| Crystal | Space group | System | Method | Density of states within about 0.4 eV of the Fermi energy [states/eV per atom] |
|---|---|---|---|---|
| monoclinic Ba2Pt8As | #8 | substitutional La on the Ba site (LaBa), 1 in 6 | DFT-HSE06 | 0.354 |